DFT results

We ran r²SCAN+rVV10 + transition-state theory with a kT/h prefactor on a near-interfacial dangling bond on a C atom that replaces a top-layer Si and bonds to three other C atoms in SiO₂-covered polar-face 4H-SiC (model 4) (0.9 Å into the 4H-SiC from interface 1, the Si face, (0001), of 4H-SiC against SiO2, total charge 0, reaction: C• + H2S → C-SH + H) (remark: one path at one site in one model; the released atom ends up bonded, not free; not checked against measurements) and found that its log10 of the zero-point-corrected forward rate per second (at 125 °C) is 2.7, its log10 of the zero-point-corrected forward rate per second (at 400 °C) is 7.1, its log10 of the zero-point-corrected reverse rate per second (at 125 °C) is -13.5 and its log10 of the zero-point-corrected reverse rate per second (at 400 °C) is -2.5.
When the reaction SiCl2(g) + H* → SiHCl2* (insertion in a surface bond) at a surface Si atom that is rebonded to a step on hydrogen-covered silicon (001)-2×1 surface containing rebonded SB steps (periodic surface cell, 4.73 nm²) is calculated with ωB97M-V//r²SCAN+rVV10 with a CCSD(T) cluster correction (remark: not checked against measurements), the adsorption energy before reaction (negative if bound) is -0.59 eV and the reaction energy (from the separated reactants to the product) is -1.99 eV.
We ran HSE06 on a complex of nitrogen on the carbon site and a silicon vacancy defect in 3C-carborundum (3C polytype, charge 0, spin 3/2, about C3v symmetry, nucleus: Si with 4 C at 1.84 to 1.90 Å, 1.84 Å from the atom with the most spin, mean of 3 alike) (remark: a state with opposed spins is lower; not HSE06's ground state; the isotropic part lacks core polarization) and found that its principal ²⁹Si hyperfine value (smallest in size) is 10.8 MHz, its principal ²⁹Si hyperfine value (middle in size) is 11.0 MHz and its principal ²⁹Si hyperfine value (largest in size) is 11.4 MHz.
We ran r2SCAN on interfacial N in the Ru(0001)/β-Si₃N₄(0001) coincidence-lattice supercell (area per solute 1.58 nm², supercell with 25:3 surface cells, rotation angle 30°, in-plane strains in Si₃N₄ of 2.6% and 2.6%) (remark: this method missed its lab check; an idealized interface, with no sites tried inside the Si3N4; may not be fully relaxed) and found that its Rice-Wang change in the work of separation per solute atom (negative if embrittling) (solute on the Ru fracture surface) is -0.69 eV and its change in the work of separation per area (solute on the Ru fracture surface) is -0.07 J/m².
When Ta(NH)Br* → Ta(HBr)N* on the N-terminated ε-TaN(101̄1) surface is calculated with harmonic transition-state theory on optB88-vdW//rev-vdW-DF2 (remark: the same calculation in rev-vdW-DF2 missed its lab check on barriers), the log10 of the forward rate constant in s⁻¹ (200 °C) is -15.5, the log10 of the forward rate constant in s⁻¹ (300 °C) is -10.4, the log10 of the forward rate constant in s⁻¹ (400 °C) is -6.9 and the log10 of the backward rate constant in s⁻¹ (300 °C) is 8.5.
We ran a mean-field microkinetic model on optB88-vdW//rev-vdW-DF2 (worse than guessing on published processes) on ruthenium thermal ALD on Ru(0001), metal precursor Ru(C5H5)2, co-reactant HCHO (doses: 10 Pa for 2 s then 100 Pa for 10 s, with 5 s purges) (remark: this model missed its lab check; the model has no sink for the precursor's carbon, so any that stays limits growth; no growth of Ru, with solid C favoured; that may be false, as this functional puts deposition too far uphill) and found that its net Ru growth per cycle (100 °C) is 0.00 atoms/nm², its net Ru growth per cycle (200 °C) is 0.00 atoms/nm², its net Ru growth per cycle (300 °C) is 0.00 atoms/nm² and its net Ru growth per cycle (400 °C) is 0.00 atoms/nm².
We ran rev-vdW-DF2//r²SCAN+rVV10 on the reaction MoO2(acac)2 → C10H13MoO6* + H* (by C-H scission; MoO2(acac)2 = bis(acetylacetonato)dioxomolybdenum) at a full inhibitor layer of aniline (bound by aniline → C6H6N* + ½ H2; 2.6 per nm²) on pristine Mo(110) (simulation cell cross-section 1.54 nm²) (remark: not checked against measurements; a product has no bond to the surface, and might desorb) and found that its reaction energy (from the separated reactants to the adsorbed products) is -0.82 eV.
We ran ωB97M-V/C-PCM//B3LYP-D4 on the aqueous cleavage of the Si-H bond of Si(OSiH3)2(SiH3)-H (a cluster model of silicon's native oxide) by OH⁻ (3 further explicit waters, etchant at 1 mol/L, associative path) (remark: this method missed its lab check) and found that its Gibbs energy barrier at 25 °C (largest rise from the reactants or any minimum reached first) is 42.7 kJ/mol and its log10 of the Eyring rate per bond in s⁻¹ (25 °C, 1 mol/L of etchant) is 5.3.
We ran r²SCAN+rVV10 on a parallel-plate capacitor of wurtzite-type Al₀.₆₇Sc₀.₃₃N(0001) with both Al(111) plates grounded (MFM stack with abrupt interfaces, single-domain FE of 10 cation layers, lower-fraction cation in ordered zigzag chains, FCC aluminum strained to the FE lattice) (remark: not checked against measurements; an electrode reconstructed) and found that its out-of-plane electric field in the film (negative if it opposes the polarization) is 0.7 MV/cm.
When zinc on the lanthanum site in A-type lanthanum sesquioxide (M_tot = 0 μ_B at q = -1, M_tot = 1 μ_B at q = -2) is calculated with r²SCAN + one-dimensional multiphonon theory with HSE06 coupling (remark: one charge is never the lowest (negative U); one vibration describes it poorly; from an extrapolated curve; other routes probably dominate; such values missed their lab check badly, and real capture can be far faster), the direct multiphonon capture cross-section at 300 K (electron capture at charge -1) is 1.3e-23 cm².
When a surface O atom (bonded to In, and to Mo of the adsorbate; 1.0 Å above the adsorbate-free surface's top heavy atom) beside reacted MoO2Cl2 (split into ClMoO2 (on In and O) and Cl (on In)) on bare bixbyite In2O3(111) (coverage 0.56 per nm²) is calculated with r²SCAN ΔSCF on r²SCAN+rVV10 geometries (remark: its lab check passed, but had no case like this; other products may be lower), the core-level O 1s binding energy (from the vacuum level of the adsorbate-free surface, calibrated to one measured line) is 536.49 eV, the core-level O 1s binding-energy shift (relative to the substrate's own line) is 1.55 eV, the initial-state part of the O 1s shift (relative to the substrate's own line) is 1.27 eV and the final-state (screening) part of the O 1s shift (relative to the substrate's own line) is 0.28 eV.
We ran rev-vdW-DF2 on CpH adsorbed on Si-terminated CoSi2(111) and found that its zero-point energy change on adsorption is 0.05 eV, its net Bader charge on the adsorbate is -1.18 e, its work function change on adsorption (one adsorbate per 1.12 nm²) is -0.75 eV and its highest harmonic wavenumber of the adsorbate is 3068 cm-1.
When an O atom (bonded to 3 In; 3.16 Å from the defect) at interstitial H (charge -1; as H on metal; nearest metals Zn at 1.6 Å, Zn at 2.6 Å, Ga at 2.7 Å, Zn at 3.1 Å and In at 3.1 Å) in underdense amorphous InGaZnO₄ of density 5.24 g/cm³ is calculated with r2SCAN (remark: not checked against measurements; a learned potential made the glass; usually not the lowest form at this charge; without the cell's charged background, about 0.2 eV higher per unit of positive charge; with the core hole its sign may differ), the initial-state O 1s binding-energy shift (relative to its element's mean in the defect-free film) is -0.54 eV and the initial-state O 1s binding-energy shift (relative to the same atom without the defect) is -0.05 eV.
When interstitial B at the Σ3 (112)[11̄0] symmetric tilt grain boundary in CsCl-type NiAl (1.24 at/nm² of solute) is calculated with RPBE (remark: not checked against measurements), the segregation energy from the same sort of site in bulk NiAl (negative if bound) (most stable site) is -1.60 eV.
When the aqueous cleavage of the Si-O bond of Si(OSiH3)(OH)2-OSiH3 (a cluster model of SiO2) by water (helped by NH4⁺) (with 3 extra explicit water molecules and 1 M etchant, via an associative route other than the lowest route identified) is calculated with LC-ωPBE-D3(BJ)/SMD//B3LYP-D4 (remark: this method missed its lab check), the Gibbs energy barrier at 25 °C (largest rise from the reactants or any minimum reached first) is 91.4 kJ/mol.
When the gas-phase dissociation FeBr2(CO)4 → FeBr2(CO)3 + CO is calculated with r²SCAN-D4//ωB97X-D3(BJ) (remark: not checked against measurements; a ground state's spin is unsure), the bond dissociation energy at 0 K is 1.89 eV.